Simulation summary

Mn2Ag13Bi6O18 [#160] (far pair) was studied in DFT (LDA) (remark: doubtful: it includes the strain energy of another functional's geometry), where its pair interaction energy (negative = attractive) equals 1.896 eV.

Within r²SCAN+SOC, a (001)-oriented surface of TaNb2W8 [#12] (13.7 Å film) is found to have a DOS near E_F (about ±0.2 eV) of 0.633 states/eV per atom.